gas-phase ligand-exchange TS for W(CH3)6 + BH3 → WH(CH3)5 + BH2CH3, singlet-state reaction; ωB97X-V; W-C distance (breaking bond) 2.16 Å; W-C Mayer bond order (breaking bond) 0.99; B-H distance (breaking bond) 1.20 Å; B-H Mayer bond order (breaking bond) 0.89; W-H distance (forming bond) 2.76 Å; W-H Mayer bond order (forming bond) 0.09